Simulation summary

Formula	Space group	Case	Theory	Calculated band gap [eV]	expt.
orthorhombic Ba3GeAlSn2	Imm2	uniaxially strained by -4.5% along [100]	r2SCAN+D3(BJ)	0.00	-
NaCdInCl6	P312	-	DD-r2SCANH	6.48	-
trigonal In4NPAs2	P3m1	-	AM05	0.00	-
Ge3Sn2SeTe4	Imm2	-	SOGGA	0.00	-
Y2ScZn6Al6	Fmmm	+2.4% uniaxial strain along [001]	BEEF-vdW	0.00	-
V3Mo4	I4/mmm	-	DFT (LDA)	0.00	-
orthorhombic VPd3	Fmmm	under biaxial strain of +2% in the (001) plane	DFT-PBEsol	0.00	-
Sr3V2O8	R-3m	+1.5% biaxial strain in the (0001) plane	B1WC	5.19	unstrained Sr3V2O8 (rhombohedral, R-3m): optical gap 3.85 eV (fundamental absorption boundary, optical absorption)
InGa3PNBi2	Pmm2	-	revTPSS	0.00	-
In3P2As	I-4m2	-	DFT-HSE06	1.02	-
triclinic C10H16N2O2	P-1	at a pressure of 0.5 GPa	HISS	4.52	-
TaPd6Bi	P4/mmm	-	rSCAN	0.00	-